{"compound": "clean Si(001)-2×1, strained by +3.0% in its plane", "system": "neutral S atom on Si's site, 2.51 nm² cell", "method": "HSE06-D3(BJ)//r2SCAN+rVV10", "remark": "r2SCAN+rVV10 missed its lab check; a bare dimer is flat rather than buckled in some state; includes a rearrangement of the surface; its electronic state is in doubt; on this stretched face a flat dimer may be lower; the dopant has lost some of that site's bonds; the reference's carrier lies at the surface, so it depends on that one's depth", "second-layer (first subsurface layer) segregation energy, referenced to the ninth layer, negative if favourable [eV]": -1.27, "third-layer segregation energy between the dimer rows, referenced to the ninth layer, negative if favourable [eV]": -0.21, "fourth-layer segregation energy under a dimer row, referenced to the ninth layer, negative if favourable [eV]": -1.75}